Simulation summary

triclinic YS<sub>2</sub>Br<sub>2</sub> (space group P-1, triclinic) was studied in HSE06 hybrid DFT, where its calculated E<sub>g</sub> (1L) equals 2.44 eV.
AsP (space group R3m) was studied in HSE06 hybrid DFT, where its calculated E<sub>g</sub> (1L) equals 2.53 eV.
AuNb2Se6 (space group C2/m) was studied in r2SCAN+rVV10, where its calculated E<sub>g</sub> (1L) equals 0.00 eV.
monoclinic C<sub>2</sub>H<sub>4</sub>NaO<sub>6</sub>P (space group P2/c, monoclinic) was studied in HSE06 hybrid DFT, where its calculated E<sub>g</sub> (1L) equals 6.60 eV.
tetragonal CmOAt (space group P4/nmm, tetragonal) was studied in HSE06 hybrid DFT, where its calculated E<sub>g</sub> (1L) equals 3.63 eV.
Within r2SCAN+rVV10, YPS4 (space group P21/c) is found to have a calculated E<sub>g</sub> (1L) of 2.69 eV.
MgIn2Se4 (space group R-3m) was studied in HSE06 hybrid DFT, where its calculated E<sub>g</sub> (1L) equals 1.67 eV.
monoclinic titanium trichloride (space group C2/c, monoclinic) was studied in r2SCAN+U+rVV10, where its calculated E<sub>g</sub> (1L) equals 1.71 eV and its calculated monolayer direct band gap equals 1.72 eV.
monoclinic C<sub>7</sub>H<sub>14</sub>AgF<sub>3</sub>O<sub>3</sub>S<sub>4</sub>Si (space group P2<sub>1</sub>, monoclinic) was studied in HSE06 hybrid DFT, where its calculated E<sub>g</sub> (1L) equals 4.64 eV.
LaPtI (space group P-3m1) was studied in HSE06 hybrid DFT, where its calculated E<sub>g</sub> (1L) equals 1.52 eV.
rhombohedral Ag<sub>2</sub>TeCl<sub>6</sub> (space group R-3, rhombohedral) was studied in HSE06 hybrid DFT, where its calculated E<sub>g</sub> (1L) equals 3.75 eV.
Within HSE06 hybrid DFT, triclinic AgP<sub>10</sub> (space group P-1, triclinic) is found to have a calculated E<sub>g</sub> (1L) of 1.90 eV.
Within r2SCAN+rVV10, rhombohedral Cd<sub>3</sub>SnCl<sub>8</sub> (space group R-3m, rhombohedral) is found to have a calculated E<sub>g</sub> (1L) of 3.12 eV, a calculated monolayer direct band gap of 3.69 eV and a calculated single-layer band gap including spin-orbit interaction of 3.11 eV.
Within HSE06 hybrid DFT, Li2MoBr6 (space group R-3) is found to have a calculated E<sub>g</sub> (1L) of 1.19 eV.
GaPSe4 (space group P21/c) was studied in HSE06 hybrid DFT, where its calculated E<sub>g</sub> (1L) equals 2.50 eV.
NaAg2RuBr8 (space group P2/m) was studied in r2SCAN+rVV10, where its calculated E<sub>g</sub> (1L) equals 0.08 eV and its calculated monolayer direct band gap equals 0.10 eV.